When SiSe2 (I-4) (gap: HSE06, wavelength: 193, period: 100, width: 30, height: 150) is calculated with Meep, on r²SCAN with the gap of HSE06, the wire-grid polarizer extinction ratio at 193 nm is 44.8 dB and the transmission of the wire grid at 193 nm is 27 %.
We ran Meep, on r²SCAN with the gap of HSE06 on Bi2CaO4 (P1, no. 1) and found that its wire-grid polarizer extinction ratio at 193 nm is 43.5 dB and its transmission of the wire grid at 193 nm is 27 %.